compound & system & functional & remark & defect diffusivity at 100 °C in charge state +1, as log10(D in cm²/s) & defect diffusivity at 200 °C in charge state +1, as log10(D in cm²/s) & defect diffusivity at 300 °C in charge state +1, as log10(D in cm²/s) & defect diffusivity at 400 °C in charge state +1, as log10(D in cm²/s) \\
\hline
H interstitial in amorphous InGaZnO4 & 168-atom cell, configuration 2 & r²SCAN + transition-state theory & a learned potential made the glass; the activation energy is too high, to judge by measurements & -17.2 & -13.9 & -11.8 & -10.4 \\